Calculated properties

crystal	space group	case	functional	remark	result
W₂AlC	P6₃/mmc	-	r2SCAN	-	density of states within about 0.2 eV of the Fermi level 0.597 states/eV per atom; shear modulus (Hill average) 107.0 GPa; Young's modulus (Hill average) 277.2 GPa; elastic constant C11 331.8 GPa; elastic constant C12 108.9 GPa; elastic constant C13 206.4 GPa
LaDyCu2Si2	P-3m1	-	PBEsol	doubtful	density of states within about 0.2 eV of the Fermi level 1.363 states/eV per atom
PdCoCu₄	Pmmm	-	PBEsol	-	density of states within about 0.2 eV of the Fermi level 0.814 states/eV per atom; spin polarisation near the Fermi level -56.18 %; largest spin moment on one atom 1.479 μB; magnetocrystalline anisotropy (positive for an easy axis) -0.015 meV/atom; magnetocrystalline anisotropy per volume (positive for an easy axis) -0.203 MJ/m³; orbital moment of the most magnetic element 0.116 μB
Pd₅AgP	P4/mmm	-	TASK	-	density of states within about 0.2 eV of the Fermi level 0.380 states/eV per atom
simple cubic BaBiO₃	-	-	WC	-	density of states within about 0.2 eV of the Fermi level 0.169 states/eV per atom
W₉Cu	Cmmm	-	GAM	-	density of states within about 0.2 eV of the Fermi level 0.455 states/eV per atom
MnCoZn₄	Immm	cell parameters taken from MnRuZn₄	HSE06	-	density of states within about 0.2 eV of the Fermi level 0.211 states/eV per atom; spin polarisation near the Fermi level -18.30 %; largest spin moment on one atom 4.224 μB
RbOsOBr₄	C2/m	cell parameters taken from KOsOBr₄	TASK	doubtful: the average over energy may be far from the value at the Fermi level itself, and can even change the other way	density of states within about 0.2 eV of the Fermi level 0.828 states/eV per atom
Cr7Sn	Pm-3	on the lattice of Cr7Ge	HSE06	-	density of states within about 0.2 eV of the Fermi level 0.531 states/eV per atom
Pd₂Al	P6₃/mmc	-	vdW-DF-cx	-	density of states within about 0.2 eV of the Fermi level 0.284 states/eV per atom
Ca2Ni4AgSn3	P-4m2	-	r2SCAN	-	density of states within about 0.2 eV of the Fermi level 0.606 states/eV per atom
Cu₂Al₃	P3̄m1	uniaxial ε_[11̄00] = +2.4%, ε⊥ = 0	vdW-DF-cx	-	density of states within about 0.2 eV of the Fermi level 0.303 states/eV per atom; energy relative to the unstrained cell 4.796 meV/atom; uniaxial stress, positive in tension 3.893 GPa
Pt3S4	R-3m	at 1 GPa	BLYP	-	density of states within about 0.2 eV of the Fermi level 0.309 states/eV per atom
Mg₃Pd₄In₂	P3̄m1	-	HSEsol	-	density of states within about 0.2 eV of the Fermi level 0.285 states/eV per atom
Mn₂B	I4/mcm	uniaxially strained by -1.5% along [100]	r2SCAN	-	density of states within about 0.2 eV of the Fermi level 0.799 states/eV per atom; energy relative to the unstrained cell 2.796 meV/atom; uniaxial stress, positive in tension -6.892 GPa
LuSnO	P4/nmm	-	HSE06	-	density of states within about 0.2 eV of the Fermi level 0.156 states/eV per atom
NbS₂	Fmm2	-	rev-vdW-DF2	-	density of states within about 0.2 eV of the Fermi level 0.920 states/eV per atom; mean Fermi velocity 2.313 10⁵ m/s
CoNiPt₆	I4/mmm	-	PBEsol	-	density of states within about 0.2 eV of the Fermi level 1.448 states/eV per atom; spin polarisation near the Fermi level -36.98 %; largest spin moment on one atom 1.980 μB
B2 RhIn	-	-	GW (G₀W₀@PBE)	-	density of states within about 0.2 eV of the Fermi level 0.622 states/eV per atom; mean Fermi velocity 3.669 10⁵ m/s
Zr₃W	Immm	-	r2SCAN	-	density of states within about 0.2 eV of the Fermi level 0.963 states/eV per atom; mean Fermi velocity 3.933 10⁵ m/s
Ta4W5	I4/mmm	-	PBEsol	-	density of states within about 0.2 eV of the Fermi level 0.565 states/eV per atom; shear modulus (Hill average) 99.38 GPa; Young's modulus (Hill average) 265.3 GPa; elastic constant C11 418.0 GPa; elastic constant C12 202.1 GPa; elastic constant C13 182.7 GPa
In₂Si₅	R3̄m	-	MS-PBEl	doubtful	density of states within about 0.2 eV of the Fermi level 0.358 states/eV per atom
LaRhNiSnSb	P4/nmm	under biaxial strain of -3% in the (100) plane, other dimensions fixed	PBEsol	-	density of states within about 0.2 eV of the Fermi level 0.558 states/eV per atom; energy relative to the unstrained cell 34.58 meV/atom; mean in-plane stress, positive in tension -9.846 GPa
B1 CdO	-	(001)-plane biaxial strain: +2%	revTPSS	-	density of states within about 0.2 eV of the Fermi level 0.193 states/eV per atom; mean Fermi velocity 2.290 10⁵ m/s; energy relative to the unstrained cell 6.583 meV/atom; mean in-plane stress, positive in tension 3.972 GPa